{"compound": "orthorhombic TiCu3", "space_group": "Pmmn, no. 59", "system": "-1% strain applied along the [100] axis", "method": "PET-OMAD-S (machine-learned potential)", "strain-induced change in total energy [meV per atom]": 0.900, "σ_uniaxial (tensile > 0) [GPa]": -2.235}
{"compound": "tetragonal Pt8NiPd", "space_group": "P4/m, no. 83", "system": "under biaxial strain of -0.8% in the (001) plane", "method": "EAM (force field)", "strain-induced change in total energy [meV per atom]": 1.440, "avg. in-plane stress (+ = tension) [GPa]": -2.001}
{"compound": "trigonal In4Al2PSb5", "space_group": "P3m1, no. 156", "system": "under biaxial strain of -3% in the (0001) plane", "method": "PBEsol", "strain-induced change in total energy [meV per atom]": 18.44, "avg. in-plane stress (+ = tension) [GPa]": -3.288}
{"compound": "tetragonal Ag4Cl3Br", "space_group": "I-42m, no. 121", "system": "-0.75% strain applied along the [001] axis", "method": "r2SCAN", "strain-induced change in total energy [meV per atom]": 0.005, "σ_uniaxial (tensile > 0) [GPa]": -0.008}
{"compound": "monoclinic Ag2ZnSiO4", "space_group": "Pc, no. 7", "system": "under biaxial strain of -1.5% in the (001) plane", "method": "PET-MAD-S 1.6 (machine-learned potential)", "strain-induced change in total energy [meV per atom]": 1.696, "avg. in-plane stress (+ = tension) [GPa]": -1.350}
{"compound": "rhombohedral Cd5S2Se3", "space_group": "R3m, no. 160", "system": "under biaxial strain of +1% in the (0001) plane", "method": "Stillinger-Weber (force field)", "strain-induced change in total energy [meV per atom]": 2.004, "avg. in-plane stress (+ = tension) [GPa]": 1.193}
{"compound": "trigonal NbGaF6", "space_group": "P312, no. 149", "system": "under biaxial strain of -0.8% in the (0001) plane", "method": "rMS-RPBEl", "strain-induced change in total energy [meV per atom]": 0.494, "avg. in-plane stress (+ = tension) [GPa]": -0.168}
{"compound": "trigonal B3As2Sb", "space_group": "P3m1, no. 156", "system": "(10-10) biaxial strain, ε∥ = -2.25%, ε⊥ = 0", "method": "PET-OMat-S (machine-learned potential)", "strain-induced change in total energy [meV per atom]": 15.31, "avg. in-plane stress (+ = tension) [GPa]": -7.425}
{"compound": "zinc-blende GaN", "space_group": "F-43m, no. 216", "system": "+3% strain applied along the [111] axis", "method": "r2SCAN", "strain-induced change in total energy [meV per atom]": 11.67, "σ_uniaxial (tensile > 0) [GPa]": 10.97}
{"compound": "monoclinic KNa2PO3S", "space_group": "Cm, no. 8", "system": "under biaxial strain of -0.5% in the (001) plane", "method": "r2SCAN", "strain-induced change in total energy [meV per atom]": 0.140, "avg. in-plane stress (+ = tension) [GPa]": -0.281}
{"compound": "monoclinic TaWSe3S", "space_group": "Pm, no. 6", "system": "under biaxial strain of -1.5% in the (001) plane", "method": "rVV10", "strain-induced change in total energy [meV per atom]": 6.766, "avg. in-plane stress (+ = tension) [GPa]": -3.163}
{"compound": "hexagonal MgZnO2", "space_group": "P-6m2, no. 187", "system": "under biaxial strain of +2% in the (10-10) plane", "method": "rigid-ion Morse (force field)", "strain-induced change in total energy [meV per atom]": 3.915, "avg. in-plane stress (+ = tension) [GPa]": 2.766}
{"compound": "CdP2", "space_group": "Pna21", "system": "-2.4% biaxial strain in the (001) plane", "method": "PET-OMat-S (machine-learned potential)", "strain-induced change in total energy [meV per atom]": 8.261, "avg. in-plane stress (+ = tension) [GPa]": -2.360}
{"compound": "monoclinic Sc2InAlN4", "space_group": "C2/m, no. 12", "system": "-0.8% strain applied along the [100] axis", "method": "r2SCAN", "strain-induced change in total energy [meV per atom]": 0.919, "σ_uniaxial (tensile > 0) [GPa]": -3.076}
{"compound": "cubic AgBC4N4", "space_group": "P-43m, no. 215", "system": "+2.25% strain applied along the [111] axis", "method": "PET-MAD-S 1.6+D3(BJ) (machine-learned potential)", "strain-induced change in total energy [meV per atom]": 0.472, "σ_uniaxial (tensile > 0) [GPa]": 0.319}
{"compound": "2H-WS2", "space_group": "P63/mmc", "system": "+1% biaxial strain in the (0001) plane", "method": "rev-vdW-DF2", "strain-induced change in total energy [meV per atom]": 3.052, "avg. in-plane stress (+ = tension) [GPa]": 2.823}
{"compound": "orthorhombic SnGeO4", "space_group": "Cmmm, no. 65", "system": "under biaxial strain of -1.5% in the (001) plane", "method": "AM05", "strain-induced change in total energy [meV per atom]": 4.578, "avg. in-plane stress (+ = tension) [GPa]": -4.547}
{"compound": "tetragonal Bi2OS2", "space_group": "P4/nmm, no. 129", "system": "+2.25% [001]/[100] shear strain", "method": "rVV10", "strain-induced change in total energy [meV per atom]": 0.470, "shearing stress [GPa]": 0.293}
{"compound": "rhombohedral Ag2SnGeBr6", "space_group": "R3, no. 146", "system": "-1.5% strain applied along the [0001] axis", "method": "PBEsol", "strain-induced change in total energy [meV per atom]": 0.274, "σ_uniaxial (tensile > 0) [GPa]": -0.203}
{"compound": "cubic Fe2GaV", "space_group": "Fm-3m, no. 225", "system": "under biaxial strain of -0.75% in the (001) plane", "method": "r2SCAN", "remark": "doubtful", "strain-induced change in total energy [meV per atom]": 1.877}
{"compound": "rhombohedral Co4P4SeS3", "space_group": "R3, no. 146", "system": "under biaxial strain of +1.2% in the (10-10) plane", "method": "r2SCAN", "strain-induced change in total energy [meV per atom]": 4.173, "avg. in-plane stress (+ = tension) [GPa]": 4.027}
{"compound": "trigonal Rh3Zn2Sb", "space_group": "P-3m1, no. 164", "system": "+3% strain applied along the [11-20] axis", "method": "HSE06", "remark": "doubtful", "strain-induced change in total energy [meV per atom]": 8.599}
{"compound": "monoclinic InGaBAlP4", "space_group": "Pm, no. 6", "system": "-1.2% strain applied along the [001] axis", "method": "MACE-MPA-0 (machine-learned potential)", "strain-induced change in total energy [meV per atom]": 1.027, "σ_uniaxial (tensile > 0) [GPa]": -1.385}
{"compound": "tetragonal Cu2ZnHfS4", "space_group": "I-42m, no. 121", "system": "under biaxial strain of -0.8% in the (001) plane", "method": "r2SCAN", "strain-induced change in total energy [meV per atom]": 0.669, "avg. in-plane stress (+ = tension) [GPa]": -0.682}